Calculated properties

crystal & system & method & a_iso(¹⁴N) [MHz] & ¹⁴N dipolar HFCC A_dip (A∥ = A_iso + 2A_dip) [MHz] & ¹⁴N NQCC [MHz] & Voronoi atomic spin population ρ [electrons] \\
\hline
aluminium nitride (AlN) & Sc–vacancy complex (Sc_Al–V_N), charge +2, spin 1/2, about Cs symmetry, nucleus: N with 4 Al at 1.84 to 1.93 Å, 3.55 Å from the atom with the most spin, mean of 2 alike & DD-PBE0 on HSE06 geometries & 5.39 & 1.09 & 0.62 & 0.022 \\